Calculated properties

Crystal  System  Method  Remark  Apparent activation energy relative to the separated neutral site and gas-phase NH<sub>3</sub> [eV]
a regular Si-O bond near the interface of SiO2 on Si0.5Ge0.5(001) strained to Si  0.6 Å into the Si0.5Ge0.5 from interface 1, total charge 0, reaction: Si-O + NH3 → Si-NH2 + H-O  RPBE  one path at one site in one model; the bonds that change differ from those named; more than one step, with one saddle converged; not checked against measurements  2.85